Calculations on a H interstitial paired with substitutional Pt (H_i–Pt_Si) in silicon (Si) (charge -1, C1 but nearly Cs symmetry, local vibrational mode: the 2nd highest of 3, a bend or wag of H across its bond to Pt) with DFT-r2SCAN (remark: the ground state's spin is unsure) yield a harmonic vibrational frequency of 617 cm⁻¹ and a harmonic vibrational frequency (64-site supercell, single k-point) of 637 cm⁻¹.